Within r2SCAN, GdAlO3 perovskite is found to have an incompressibility of 203 GPa. Experimentally, it has a bulk modulus of 203 GPa (perovskite, adiabatic aggregate value).

Mn2CrO6 (No. 136) was studied in r2SCAN, where its incompressibility equals 259 GPa.

Co3NiSb4 (No. 164) was studied in r2SCAN, where its incompressibility equals 114 GPa.

Within r2SCAN, TiTa2VCr5 (No. 164) is found to have an incompressibility of 235 GPa.

Nb12CrMn3 (Fm-3) was studied in r2SCAN, where its incompressibility equals 159 GPa.

Within r2SCAN, Mg2Fe2Tc2O9 (No. 165) is found to have an incompressibility of 193 GPa.

NiCoMnMo4B7N7SeS7Br3Cl3 (No. 147) was studied in r2SCAN+rVV10, where its incompressibility equals 61 GPa.

Ni5Ga2P (No. 55) was studied in r2SCAN, where its incompressibility equals 176 GPa.